transition-state theory on HSE06-D3(BJ)//r²SCAN+rVV10 (no better than guessing on published processes) gives the initial uptake of (tert-butyl)phosphine with no inhibitor on bare Si(100), with buckled dimers (p(2×2)) versus methylated amorphous SiO2 (a model of SiOCH), with 2.8 Si-CH3 and 1.4 OH per nm² (precursor partial pressure 10 Pa) (remark: r2SCAN+rVV10 missed its lab check on sticking probabilities; first steps on ideal surfaces, not a film's selectivity; one patch of a glass that a learned potential made; the slab may have a lower form; this approach missed its lab check on selectivity; uptake on SiOCH may be too low; uptake on bare Si may be too low) a log10 of the uptake rate on bare Si over that on SiOCH (400 °C) of 22.1.